Calculated properties

wurtzite AlN [P63mc], S on N's site next to a vacancy of N, charge -1, spin 1/2, about C1 symmetry, nucleus: Al with 3 N at 1.94 to 1.97 Å, with the most spin by r2SCAN on HSE06 geometries → quadrupole coupling eQVzz/h of ²⁷Al -5.28 MHz, net spin on the atom (in its Voronoi cell) 0.194 electrons
α-Al2O3, Tc on the Al site, charge +1, spin 3/2, about C3 symmetry, nucleus: Al with 6 O at 1.85 to 1.97 Å, 3.3 Å from the atom with the most spin, mean of 3 alike by DD-PBE0 on HSE06 geometries → quadrupole coupling eQVzz/h of ²⁷Al 1.57 MHz, net spin on the atom (in its Voronoi cell) 0.004 electrons